Simulation summary

alpha-Ge, In-vacancy complex, at the measured lattice, charge 0, spin 1/2, about C2h symmetry, nucleus: Ge with 4 Ge at 2.45 to 2.46 Å, 6.34 Å from the atom with the most spin, mean of 2 alike by HSE06 (remark: probably depends on the cell's size; sensitive to the k-mesh; the isotropic part lacks core polarization) => isotropic ⁷³Ge hyperfine constant -6.81 MHz, uniaxial part (A∥ − A_iso)/2 of the Ge-73 hyperfine tensor -0.23 MHz
tetragonal GeO2, As incorporated on the Ge sublattice, charge 0, spin 1/2, about D2h symmetry, nucleus: Ge with 6 O at 1.86 to 1.91 Å, 3.45 Å from the atom with the most spin, mean of 4 alike by DD-PBE0 on HSE06 geometries (remark: this charge is never the stable one; the isotropic part lacks core polarization) => isotropic ⁷³Ge hyperfine constant -16.5 MHz, uniaxial part (A∥ − A_iso)/2 of the Ge-73 hyperfine tensor -0.26 MHz
zinc-blende SiGe in F-43m, Hg on Si's site, an ordered alloy, charge +1, spin 3/2, about Td symmetry, nucleus: Ge with 3 Si at 2.38 Å and 1 Hg at 2.59 Å, 2.59 Å from the atom with the most spin, mean of 4 alike by PBEsol on HSE06 geometries (remark: the ground state is unsure; probably depends on the cell's size; sensitive to the k-mesh; the isotropic part lacks core polarization) => isotropic ⁷³Ge hyperfine constant -3.45 MHz, uniaxial part (A∥ − A_iso)/2 of the Ge-73 hyperfine tensor -2.78 MHz